DFT results

1. ordered Cd0.5Zn0.5S0.5Se0.5 (#156), +3% biaxial strain in (11-20), no Poisson relaxation: PBE electron effective mass 0.08 m_e
2. BaSrOSe (P4/mmm), on the lattice of BaSrOS: PBE electron effective mass 0.37 m_e
3. ordered GaSe0.75S0.25, freestanding sheet, in-plane εxx = εyy = +1%: SCAN electron effective mass 0.21 m_e
4. Ba2TiSnO6 (Amm2), -2% uniaxial strain along [001]: r2SCAN electron effective mass 0.45 m_e
5. zinc blende AlSb, +3% biaxial strain in (111), no Poisson relaxation: PBE (remark: doubtful) electron effective mass 0.05 m_e [experimental value: unstrained AlSb (F-43m): electron mass 0.3 m_e (optical)]
6. ordered Ge0.2Si0.8 (#12), under uniaxial strain of +1% in the [010] direction: GFN1-xTB (tight binding) electron effective mass 0.37 m_e
7. ordered PbHf0.5Ti0.5O3 (#107), P = 7.5 GPa: rev-vdW-DF2 (remark: doubtful) electron effective mass 0.79 m_e
8. ordered Ba0.5Ca0.5HfO3 (#225), lattice fixed to that of BaCaTi2O6: rSCAN electron effective mass 0.45 m_e
9. Mg3Cd3S5Se (P3m1), on the lattice of Mg3Zn3S5Se: r2SCAN electron effective mass 0.24 m_e
10. MoWS2Se2 (P-6m2): r2SCAN electron effective mass 0.63 m_e
11. ordered Ga0.75Al0.25P0.75As0.25 (#8), +3% (010) biaxial strain: PBE electron effective mass 0.07 m_e
12. ordered GaTe0.125Se0.875 (#156), -2.4% biaxial strain in (0001), no Poisson relaxation: PBEsol+D3 electron effective mass 0.32 m_e